ErSb(100) [Fm3̄m] on MoO₃(100) [Pnma] was studied in r2SCAN+rVV10 (remark: this method failed a lab check: work of separation), where its work of separation equals 0.958 J/m².

Lu₂WO₆(100) [P2/c] with a Cu(110) [Fm3̄m] overlayer, fit 3 was studied in r2SCAN+rVV10 with HSE06 band edges (remark: this method failed a lab check: a barrier's change between two metals on one substrate), where its electron barrier equals 0.655 eV and its hole barrier equals 4.09 eV.

Within r2SCAN+rVV10, RbAgO(101) [I4/mmm] on BiTaO₄(010) [Pnna] is found to have a work of separation of 0.904 J/m², a shortest distance across of 2.13 Å and an interface dipole of -0.178 eV.

Within r2SCAN+rVV10 with HSE06 band edges, La₂O₃(011̄1) [P3̄m1] on Sm₂O₂Te(101) [I4/mmm] (remark: 4f levels left out) is found to have a valence offset (film less substrate) of -2.70 eV and a conduction offset (film less substrate) of 0.549 eV.

ScTa on amorphous ZrO2 was studied in r²SCAN (remark: a learned potential made the glass), where its work function of the parted electrode equals 3.21 eV and its unrelaxed work of separation equals 4.66 J/m².

GdGaO₃(100) [Pnma] on BaZrO₃(110) [Pm3̄m] was studied in r2SCAN+rVV10 with HSE06 band edges (remark: 4f levels left out), where its valence offset (film less substrate) equals -0.379 eV and its conduction offset (film less substrate) equals 0.766 eV.

Within r²SCAN, hafnium sulfide (Hf₃S) [Cmcm, #63] (remark: the crystal is unstable) is found to have an energy given off on taking up solid Mg of 0.40 eV per Mg atom.

InGaAs (25% In)/Al₀.₁₈₇₅Ga₀.₈₁₂₅As₀.₆₂₅P₀.₃₇₅, (001) orientation, at the in-plane lattice constant of GaAs was studied in HSE06 with spin–orbit coupling, where its electron barrier from the first layer into the second equals 0.546 eV, its hole barrier from the first layer into the second equals 0.324 eV, its computed first layer's gap equals 0.950 eV and its computed second layer's gap equals 1.82 eV.

TaC(100) [Fm3̄m] on TiAlN₂(001) [P4/mmm] [rock salt (100)] was studied in r2SCAN+rVV10, where its work of separation equals 2.03 J/m², its shortest distance across equals 2.11 Å and its contact potential equals 2.17 eV.

Within HSE06 with spin–orbit coupling, CdS/CdMgSe (43.75% Cd), (001) orientation, at the in-plane lattice constant of InP is found to have an electron barrier from the first layer into the second of 0.558 eV, a hole barrier from the first layer into the second of -0.199 eV, a computed first layer's gap of 2.09 eV and a computed second layer's gap of 2.45 eV.

SiGe(110) [F4̄3m] with a Ti₂AlN(0001) [P6₃/mmc] overlayer was studied in r2SCAN+rVV10 with HSE06 band edges (remark: this method failed a lab check: a barrier's change between two metals on one substrate), where its electron barrier equals 0.647 eV and its hole barrier equals 0.361 eV.

Within r2SCAN+rVV10, InBr(010) [Cmcm] on ZnTe(110) [F4̄3m] is found to have a work of separation of 0.273 J/m², a shortest distance across of 2.59 Å and an interface dipole of -0.681 eV.

K₂Te(110) [Fm3̄m] with an YSi₂(101̄0) [P6/mmm] overlayer was studied in r2SCAN+rVV10 with HSE06 band edges (remark: this method failed a lab check: a barrier's change between two metals on one substrate), where its electron barrier equals 1.16 eV and its hole barrier equals 1.63 eV.

Within r2SCAN+rVV10, ScAl₃(111) [Pm3̄m] on LiNbO₂(0001) [P6₃/mmc] (remark: this method failed a lab check: work of separation) is found to have a work of separation of 0.825 J/m².

Within r2SCAN+rVV10 with HSE06 band edges, MgSiAs₂(001) [I4̄2d] on BaSnO₃(110) [Pm3̄m], fit 4 is found to have a valence offset (film less substrate) of 2.59 eV and a conduction offset (film less substrate) of 1.76 eV.

When the interface of Si with CuInS2 is measured, the valence band offset is 0.08 eV (in size, core-level XPS). I-42d CuInS2(110) on Fd-3m Si(110) was studied in r2SCAN+rVV10 with HSE06 band edges, where its valence offset (film less substrate) equals -0.534 eV and its conduction offset (film less substrate) equals -0.461 eV.

Within r2SCAN+rVV10, Sm(0001) [P6₃/mmc] on Mo₂N(001) [I4₁/amd] is found to have a work of separation of 3.26 J/m², a shortest distance across of 2.40 Å and a contact potential of -0.347 eV.

Within r2SCAN+rVV10, NiSb₂(010) [Pnnm] on Cu₂SiSe₃(010) [Cc] (remark: this method failed a lab check: work of separation) is found to have a work of separation of 1.13 J/m².

Within r2SCAN+rVV10, Lu(0001) [P6₃/mmc] on C(100) [Fd3̄m] is found to have a shortest distance across of 2.17 Å.

Within r2SCAN+rVV10, SrSn₂As₂(0001) [R3̄m] on NiAl(110) [Pm3̄m] is found to have a work of separation of 1.05 J/m², a shortest distance across of 2.54 Å and a contact potential of -1.24 eV.

KH(100) [Fm3̄m] with a Rh(100) [Fm3̄m] overlayer was studied in r2SCAN+rVV10 with HSE06 band edges (remark: this method failed a lab check: a barrier's change between two metals on one substrate), where its electron barrier equals 0.331 eV and its hole barrier equals 4.18 eV.

Within r2SCAN+rVV10 with HSE06 band edges, InGaO₃(0001) [P6₃/mmc] on MgBr₂(0001) [P3̄m1] is found to have a valence offset (film less substrate) of 0.00140 eV and a conduction offset (film less substrate) of -2.16 eV.

Pt(111) [Fm3̄m] on Ba₂TiO₄(001) [P2₁/c] was studied in r2SCAN+rVV10, where its shortest distance across equals 2.03 Å and its interface dipole equals 2.37 eV.

SrMg₂Sb₂(101̄1) [P3̄m1] on InN(101̄0) [P6₃mc] was studied in r2SCAN+rVV10 with HSE06 band edges, where its valence offset (film less substrate) equals 1.12 eV and its conduction offset (film less substrate) equals 1.73 eV.

Within r2SCAN+rVV10 with HSE06 band edges, KLaS₂(101̄4) [R3̄m] on GaAs(110) [F4̄3m] is found to have a valence offset (film less substrate) of -1.65 eV and a conduction offset (film less substrate) of 0.485 eV.

AlAsO₄(0001) [P3₁21] on Na₃P(0001) [P6₃/mmc] was studied in r2SCAN+rVV10, where its work of separation equals 1.60 J/m², its shortest distance across equals 2.25 Å and its interface dipole equals 1.28 eV.

Within r2SCAN+rVV10 with HSE06 band edges, SrZrO₃(110) [Pm3̄m] on RbI(110) [Fm3̄m] is found to have a valence offset (film less substrate) of -0.482 eV and a conduction offset (film less substrate) of -0.239 eV.

Within r2SCAN+rVV10, I4/mmm In(101) on Pmmn Cu3Ge(100), fit 4 is found to have a work of separation of 1.53 J/m², a shortest distance across of 2.65 Å and a contact potential of -0.851 eV.

Within r2SCAN+rVV10, YGa₂(112̄0) [P6/mmm] on Cu(110) [Fm3̄m], fit 3 is found to have a work of separation of 2.78 J/m², a shortest distance across of 2.32 Å and a contact potential of -0.0938 eV.

Within r2SCAN+rVV10 with HSE06 band edges, single-layer ZrS₃ on a Zn(101̄0) electrode (remark: this method failed a lab check: a barrier's change between two contacts, against spectra) is found to have an electron barrier of 0.119 eV and a hole barrier of 1.90 eV.

single-layer MoSi₂N₄ on a Ta₂Se electrode was studied in r2SCAN+rVV10 with HSE06 band edges (remark: this method failed a lab check: a barrier's change between two contacts, against spectra), where its electron barrier equals 0.254 eV and its hole barrier equals 2.12 eV.

Within G₀W₀@r2SCAN, indium gallium oxide (InGa₃O₆) [P1̄, #2] is found to have a computed excess of the least direct gap over the band gap by G0W0, before the exciton of 0.04 eV.